Computed values

Calculations on an O atom (of a hydroxyl; neighbours Zn at 2.01 Å (which has 4 O), Zn at 2.06 Å (5 O), In at 2.45 Å (6 O); H at 0.975 Å; 0.98 Å from the defect) at interstitial H (charge -1; as a hydroxyl; nearest metals Ga at 2.4 Å, Zn at 2.5 Å, Zn at 2.5 Å, In at 2.6 Å and In at 3.1 Å) in low-density amorphous InGaZnO4 (5.24 g/cm³) with LAK ΔSCF on r2SCAN geometries (remark: a learned potential made the glass; metals trap two of the electrons, and in HSE06 such forms are almost never as stable as charge +1; includes a lasting rearrangement of the glass; without the cell's charged background, about 0.2 eV higher per unit of positive charge) yield a XPS chemical shift ΔEb of the O 1s level relative to its mean in the defect-free film of 0.69 eV.